Calculated properties

cubic GaAs, complex of a Ga-site vacancy and a B atom occupying a Ga lattice site (V_Ga–B_Ga), charge 0, spin 3/2, about Cs symmetry, nucleus: As with 3 Ga at 2.46 Å, 3.89 Å from the atom with the most spin, mean of 2 alike; DD-PBE0 on HSE06 geometries (remark: the ground state is unsure); quadrupole coupling constant e²qQ/h of ⁷⁵As 33.1 MHz; Voronoi atomic spin population ρ 0.309 electrons